formula	symmetry	system	functional	remark	result
Al6AsSb5	Cm	neutral arsenic on the antimony site (site 5 of 5), 48-atom supercell	MN15	-	computed max. energy gap near EF 2.700 eV; computed HOMO-LUMO gap 2.700 eV
Tl2Cu2ZrS4	P-1	substitutional antimony on the sulfur site (3-fold site), 1-in-12 replacement	PBEsol	doubtful	net μ_spin per cell 0.208 μB; largest atomic spin magnetic moment 0.022 μB
thortveitite-type In2Ge2O7	C2/m	Li substituting for In, 1 in 6	r2SCAN	-	net μ_spin per cell 2 μB; largest atomic spin magnetic moment 0.619 μB
UPO4Cl	Cmcm	-	PBEsol+U	-	total magnetic moment per atom 0.29 Bohr magnetons per atom
La8P4Se3	C2/m	-	HSE06	-	electronic density of states near the Fermi level (within about 0.4 eV) 0.430 states/eV per atom
Hf2IrPd	Cmcm	-	PBEsol	-	V/N 18.0 Å^3/atom
ordered PbHf0.5Zr0.5O3	R-3	-	SCAN	-	strong-absorption edge at α = 10 × 10⁴ cm⁻¹ 3.590 eV; power reflection coefficient at 589 nm 19.18 %; refractive index n (λ = 589 nm) 2.558; k (589 nm) 0.000; refractive index n (λ = 193 nm) 2.512; k (193 nm) 1.952
In2Al2NP3(11-20) surface	P3m1	3.8 Å slab	mTASK	-	electron affinity 2.44 eV